DFT results

## α-cristobalite SiO2(101) with 4.9 single silanols per nm², C atom (in C10H25HfN2O; bonded to O and 3 C) of the adsorbed product of the step O-Hf(NEtMe)3* + tBuOH → O-Hf(NEtMe)2(OtBu)* + HNEtMe (earlier: Hf(NEtMe)4 binds at O-H and loses NEtMe as HNEtMe), coverage 0.61 per nm²
HSE06 ΔSCF on r²SCAN+rVV10 geometries results
remark: not checked against measurements; the product may have lower forms
core-level C 1s binding-energy shift (relative to C bonded to O and 3 C in gaseous tBuOH): -0.43 eV

## O interstitial defect in amorphous InGaZnO4, cooling rate = 3 K/ps, at a site where it rests at charge 0 as a peroxide ion, with O bonded to Ga at 1.89 Å, Zn at 2.01 Å, Ga at 2.27 Å, and O bonded to Ga at 1.96 Å, Zn at 2.26 Å, Fermi level at the conduction band minimum, against ½O2
HSE results
remark: a learned potential made the glass; not checked against measurements, and a related check on crystals missed; one site in one model
formation energy at charge 0: 1.23 eV
formation energy at charge -2: -0.73 eV